Calculated properties

Q: What does r²SCAN give for orthorhombic BCo (No. 62)?
A: The minimum optical phonon frequency ω$_{min}$ at the Γ point (imaginary modes negative) is 201.5 cm^-1.

Q: What does SevenNet-0 (machine-learned potential) give for BaSi2 (P6/mmm) (-2% biaxial strain in the (11-20) plane)?
A: The minimum optical phonon frequency ω$_{min}$ at the Γ point (imaginary modes negative) is 11.87 cm^-1.

Task: estimate the GGA-PBEsol result for BaCaZnTe3 (Cmcm) (+6.75% shear strain between [001] and [100]).
Answer: minimum optical phonon frequency ω$_{min}$ at the Γ point (imaginary modes negative) 25.76 cm^-1, average high-frequency dielectric constant 7.701 and orientationally averaged refractive index in the long-wavelength limit 2.775

Task: estimate the r²SCAN result for GeSi4 (I-4m2).
Answer: minimum optical phonon frequency ω$_{min}$ at the Γ point (imaginary modes negative) 89.44 cm^-1